DFT results

| crystal | space group | case | method | remark | isotropic hyperfine constant a(²⁹Si) [MHz] | ²⁹Si anisotropic HFCC A_aniso (A∥ = A_iso + 2A_aniso) [MHz] |
|---|---|---|---|---|---|---|
| silicon | - | pair made of a substitutional Au impurity and the C interstitial (Au_Si–C_i), charge 0, spin 3/2, about Cs symmetry, nucleus: Si with 3 Si at 2.38 to 2.39 Å and 1 Au at 2.53 Å, 5.66 Å from the atom with the most spin | PBEsol on HSE06 geometries | a state with opposed spins is lower; the ground state is unsure; not a gapped ground state in this method; rough, as it's sensitive to the k-mesh; the isotropic part lacks core polarization | -6.27 | -1.53 |
| 4H-silicon carbide | P6_3mc | pair made of a native C interstitial and a native C interstitial (C_i–C_i), 4H polytype, charge +1, spin 1/2, about Cs symmetry, nucleus: Si with 4 C at 1.86 to 1.89 Å, 2.8 Å from the atom with the most spin | DD-PBE0 on HSE06 geometries | the isotropic part lacks core polarization | -34.4 | -4.51 |